First-principles data

intermetallic Al3Ti (No. 139), unsupported (101) film with a thickness of 1.83 nm, made, tI8 D0₂₂ lattice, 21-layer slab cut 0.87 Å above the next Al layer, Al termination top and bottom, at 300 K, current parallel to [1-1-1] by PBEsol on rescaled r²SCAN geometries (remark: not checked against measurements) -> ballistic conductance normalised to width 9.29 G₀/nm, specific ballistic conductance Gb/A 0.393 ×10¹⁵ S/m², ballistic conductance per area normalized to the bulk value 0.765, electrical conductivity normalized to the bulk value for the same constant relaxation time 0.605